First-principles data

wurtzite gallium mononitride (space group #186), platinum replacing gallium (Pt_Ga); HSE06; highest stable charge: 2 e
non-crystalline Ga-Zn oxide of metal composition Ga:Zn = 1:5, Zn atom (neighbours O at 1.82, 1.89 and 1.95 Å; nearest metal Ga at 2.66 Å; 2.43 Å from the defect) at an O vacancy (charge +2; the missing O was bonded to 4 Zn; nearest metals Zn at 2.4 Å, Zn at 2.5 Å, Zn at 2.5 Å, Zn at 2.7 Å and Zn at 3.6 Å); LAK ΔSCF on r²SCAN geometries (remark: not checked against measurements; a learned potential made the glass; without the cell's charged background, about 0.2 eV higher per unit of positive charge); core-level Zn 2p binding-energy shift (relative to its element's mean in the defect-free film): 1.19 eV
amorphous-phase InGaZnO₄, O atom (bonded to 2 In, 1 Ga and 1 Zn; 2.55 Å from the defect) at interstitial H (charge +1; as a hydroxyl; nearest metals Zn at 2.2 Å, In at 2.6 Å, Ga at 2.7 Å, In at 2.8 Å and Ga at 2.9 Å); LAK on r²SCAN geometries (remark: such values missed their lab check; a learned potential made the glass); quadrupole coupling C_Q of ¹⁷O: -3.19 MHz
chlorine adatom on the silicon-terminated CoSi₂(111) surface; RPBE//rev-vdW-DF2 (remark: the same calculation in rev-vdW-DF2 missed its lab check on binding energies); harmonic free energy of adsorption at 10 Pa (200 °C): -1.75 eV; harmonic free energy of adsorption at 10 Pa (300 °C): -1.54 eV; harmonic free energy of adsorption at 10 Pa (400 °C): -1.33 eV
CuInP2S6-type monolayer of CuInP2Se6, in a form with the mobile ion in the middle plane, moved towards the other metal, on the polar form's lattice; r2SCAN (remark: not checked against measurements); energy relative to the polar form: 126.88 meV per 10-atom cell
Si(100)-(2×1):H with one H on each dimer atom, etch step (*O)(*Si)(*SiH)SiH + H2O2(g) → (*O)(*SiH)SiH(OH) + *Si(OH) (H2O2 breaking the Si-Si back bond; O inserted in one of its back bonds), 1.18 nm² slab cell; r²SCAN+rVV10 (remark: not checked against measurements); reaction energy (from the separated reactants to the product): -5.05 eV
a shorted capacitor of tetragonal (P4mm) PbTiO3 (001) between Pt(001) electrodes, 17 cation planes thick, ending in PbO, fcc Pt strained to fit the film, abrupt single-domain model, with Sr in place of all the outermost cations at its top interface, polarized toward the top interface; RPBE on r²SCAN+rVV10 geometries (remark: not checked against measurements; carriers spilled into the film in r2SCAN+rVV10, so barriers and fields reflect a pinned band edge, not the interface); out-of-plane electric field in the film (negative if it opposes the polarization): -4.0 MV/cm
a free-standing (001) film of 2 cation layers cut from polar orthorhombic (Pca21) Hf0.5Zr0.5O2, polar axis c, Hf and Zr in alternate planes, with 1 × (OH⁻ added on the positive face and H⁺ added on the negative face) per 26 Å² cell; r²SCAN+rVV10 (remark: not checked against measurements; it may have no barrier to the lower form; only metastable); mean bond length of OH bound to 2 cations (at the polarization's negative face): 2.20 Å; mean Bader charge of OH bound to 2 cations (at the polarization's negative face): -0.68 e
α-cristobalite SiO₂(101) surface with 4.9 NH₂/nm², band of the symmetric C-H stretch of CH3 bonded to N (2 modes per cell) at the reacting site after the step N-H* + Hf(NEtMe)4 → N-Hf(NEtMe)3* + HNEtMe, 1.6 nm² per periodic cell; rev-vdW-DF2 (remark: one of several forms of this termination; the product may have lower forms); mean length of the stretching bonds: 1.111 Å
gas-phase dissociative ionization e⁻ + nBu → 1-C4H8 + H⁺ + 2 e⁻, parent molecule: butyl radical; ωB97M-V//ωB97X-D3(BJ) (remark: not checked against measurements); thermochemical threshold energy at 0 K: 14.85 eV
gas-phase dissociation SnMe(OH)3 → Sn(OH)3 + CH3; r²SCAN-D4//ωB97X-D3(BJ) (remark: not checked against measurements); bond dissociation energy at 0 K: 2.60 eV
germanium (Ge) (space group #227), B substituting for Ge at an undissociated screw dislocation, Burgers vector 1/2⟨110⟩, line along ⟨110⟩, core structure: glide set, reconstructed with a double period, one defect per 16.1 Å of line; dielectric-dependent r²SCAN hybrid on r²SCAN geometries (remark: the same calculation in r2SCAN missed its lab check in Si; an electronic state is unsure); binding energy to the dislocation (positive if they attract, charge -1): 0.07 eV
wolfram (W) (space group #223), substitutional cobalt dopant (Co_W), energetically preferred site among the inequivalent ones; optB86b-vdW on r²SCAN geometries (remark: not checked against measurements); solution energy (against bulk Co): 0.49 eV
gas-phase reaction PbH4 → PbH2 + H2; transition-state theory on PBE0-D3(BJ) (remark: not checked against measurements); log10 of the high-pressure rate constant in s⁻¹ (200 °C): -3.6; log10 of the high-pressure rate constant in s⁻¹ (300 °C): -0.4; log10 of the high-pressure rate constant in s⁻¹ (400 °C): 1.8
P on Si's site with added H near the interface of HfO2/SiO2 on Si0.75Ge0.25(001) strained to Si, 3.1 Å into the Si0.75Ge0.25 from interface 1, the upper (001) face of Si0.75Ge0.25 against SiO2; HISS (remark: one site in one model; shallow levels aren't counted; the passivant doesn't stay bonded at the defect); stable charge with the Fermi level at the VBM of Si0.75Ge0.25: 2 e; stable charge with the Fermi level at the CBM of Si0.75Ge0.25: 0.00 e
electron-impact dissociative attachment of GeClBr₂ gas forming GeClBr and Br⁻; r²SCAN-D4//ωB97X-D3(BJ) (remark: not checked against measurements); thermochemical threshold energy at 0 K: -1.67 eV
TiN(111) with a full monolayer of O at the next-layer N lattice sites and 1/3 ML H bonded to O, reaction O-H* + Ru(EtCp)2 → O-Ru(EtCp)* + EtCpH (Ru(EtCp)2 = bis(ethylcyclopentadienyl)ruthenium) at a full inhibitor layer of trimethoxy(propyl)silane (bound by Si(nPr)(OMe)3 + H* → SiC5H13O2* + CH4O; 1.8 per nm²), in-plane cell area 1.62 nm², pressure of the gas 10 Pa; transition-state theory on rev-vdW-DF2//r²SCAN+rVV10 (remark: not checked against measurements; an unconfirmed saddle; with estimated vibrations); Arrhenius activation energy of the reaction from the adsorbed state (250 °C): 2.79 eV; log10 of the rate constant of the reaction from the adsorbed state in s⁻¹ (250 °C): -13.3; log10 of the reaction probability per collision (250 °C): -26.0
gaseous Zn(NEt2), name: (diethylamido)zinc; PBE0-D3(BJ)//ωB97X-D3(BJ) (remark: not checked against measurements; the ion is at best metastable); adiabatic ionization energy: 6.96 eV
the reaction Ru(s) + SiH(CH3)3(g) → RuSi(s) + 1/2 C(s) + 5/2 CH4(g); r²SCAN+rVV10//rev-vdW-DF2 (remark: not checked against measurements); electronic reaction energy: -1.66 eV; reaction free energy with each gas at 1 bar (200 °C): -2.39 eV; reaction free energy with each gas at 1 bar (300 °C): -2.54 eV; reaction free energy with each gas at 1 bar (400 °C): -2.69 eV
gas-phase dissociative electron attachment e⁻ + LuMe3 → LuMe2⁻ + CH3; PBE0-D3(BJ)//ωB97X-D3(BJ) (remark: not checked against measurements); thermochemical threshold energy at 0 K: 1.84 eV
amorphous In-Ga-Zn-O (In:Ga:Zn = 5:1:6), O atom (bonded to 2 In and 2 Zn; 3.56 Å from the defect) at an O vacancy holding one H (charge +1; as H on metal; the missing O was bonded to 2 In and 2 Zn; nearest metals Zn at 2.0 Å, In at 2.3 Å, Zn at 2.4 Å, In at 2.5 Å and Zn at 2.9 Å); LAK on r²SCAN geometries (remark: such values missed their lab check; a learned potential made the glass); quadrupole coupling C_Q of ¹⁷O: 3.45 MHz
the reaction RhH(PF3)4* → Rh(PF3)4* + H* on Si-terminated MnP-type RhSi(011) (axes b < a < c); RPBE//rev-vdW-DF2; energy of the transition state relative to the gas-phase reactant: 1.15 eV
the fcc Cu(111) / MnP-type NiSi(010) junction, listed from the bottom up, matched at 16:3 surface cells, strained by up to 2.4%, each crystal's close-packed rows turned from the last one's by 9°; RPBE (remark: the same calculation in r2SCAN missed its lab check; an idealized interface); work of adhesion (between the lower Cu and the upper NiSi): 2.00 J/m²
amorphous carbon-doped silicon oxide (SiCOH) with a methyl/Si molar ratio of one third (represented by Si₃₀C₁₀O₅₅H₃₀), one HF molecule, lowest-energy interstitial site of one cell, centre 2.45 Å from the nearest pristine host atom, shortest contact with the host H···O 1.64 Å, static configuration; r²SCAN+rVV10 (remark: the glass is a bond-switching model); harmonic wavenumber of the guest with the glass held still (highest mode): 3500 cm-1; harmonic wavenumber of the guest with the glass held still (2nd highest mode): 790 cm-1; harmonic wavenumber of the guest with the glass held still (3rd highest mode): 680 cm-1; harmonic wavenumber of the guest with the glass held still (4th highest mode): 210 cm-1; harmonic wavenumber of the guest with the glass held still (5th highest mode): 90 cm-1; harmonic wavenumber of the guest with the glass held still (6th highest mode): 50 cm-1
oxygen vacancy (V_O) with adjacent lanthanum-for-hafnium substitution (2 La for 2 Hf) near the interface of amorphous InGaZn₄O₇ with amorphous HfO₂, distance from interface 1 into the amorphous HfO₂: 0.2 Å; HSE06 (remark: one site in one model; the defect moves or rebonds away from this site; a lower structure may be missing; a hybrid's energy for a metal is a doubtful reference; not checked against measurements); passivation reaction energy (negative if exothermic) exchanging atoms with double hcp La and hcp Hf (Fermi level at mid-gap of amorphous InGaZn4O7): 4.97 eV
rhodium aluminide (RhAl) (space group #221), unsupported Ø 1.55 nm nanowire with [111] axial orientation, made, 74 atoms per unit cell, composition Al₃₇Rh₃₇, T = 300 K, transport along the wire axis; PBEsol on rescaled r²SCAN geometries (remark: not checked against measurements; a slightly lower magnetic state may exist; the k-mesh may miscount a channel); ballistic conductance (Fermi level shifted by -0.2 eV): 9.41 G₀; ballistic conductance (Fermi level shifted by -0.1 eV): 9.98 G₀; ballistic conductance (Fermi level shifted by +0.1 eV): 5.28 G₀; ballistic conductance (Fermi level shifted by +0.2 eV): 5.28 G₀
amorphous-phase Ga₂O₃, Ga atom (neighbours O at 1.92, 1.97, 1.97, 1.99 and 2.05 Å; H at 1.72 Å; nearest metal Ga at 2.69 Å; 1.72 Å from the defect) at interstitial H (charge -1; as H on metal; nearest metals Ga at 1.7 Å, Ga at 1.8 Å, Ga at 2.6 Å, Ga at 3.2 Å and Ga at 3.4 Å); LAK on r²SCAN geometries (remark: such values missed their lab check; a learned potential made the glass; usually not the lowest form at this charge); quadrupole coupling C_Q of ⁷¹Ga: 6.8 MHz; field-gradient asymmetry η: 0.70
amorphous TiO2 with 4.1 OH per nm², reaction O-H* + Ti(NMe2)4 → O-Ti(NMe2)3* + HNMe2 (Ti(NMe2)4 = tetrakis(dimethylamido)titanium) at a full inhibitor layer of aniline (bound by aniline + OH* → C6H6N* + H2O; 2.7 per nm²), 1.46 nm² cell, gas at 10 Pa; transition-state theory on HSE06-D3(BJ)//r²SCAN+rVV10 (remark: not checked against measurements; a surface atom is drawn up, over an unknown barrier; one patch of a glass that a learned potential made; the top may be a constrained point on the way into the layer; with estimated vibrations); log10 of the reverse rate constant in s⁻¹ (250 °C): 4.4
the reaction CH3C* → CH3* + C* on Pt(111); RPBE//rev-vdW-DF2; activation barrier from the adsorbed reactant: 2.00 eV
surface step HCOOH* + O* → HCOO* + OH* on the (101̄5) face of ruthenium; RPBE//rev-vdW-DF2 (remark: the barrier may be too low, as DFT didn't follow the whole path); activation barrier from the separately adsorbed reactants: 0.40 eV
dissociation of an adsorbed C6 chain into 2 adsorbed CCC fragments on the Si-terminated TaSi₂(101̄2) surface, chain-C6: a chain of bare carbon atoms; RPBE//rev-vdW-DF2 (remark: the surface itself rearranges; a much lower path may exist); activation barrier from the adsorbed reactant: 1.52 eV
third saddle point along the reaction path for Ga–As bond rupture by H₃PO₄ in water-solvated Ga(OH)₂(H₂O)-AsH₂ (cluster model for GaAs), 3 further explicit waters, etchant at 1 mol/L, a path on which the metal first binds the new group; at this point: Ga-As breaks; ωB97M-V/SMD//B3LYP-D4; Ga-As Wiberg bond order (bond to the leaving group): 0.32; intrinsic atomic orbital charge on the central Ga: 1.26 e; intrinsic atomic orbital charge on the leaving As: 0.24 e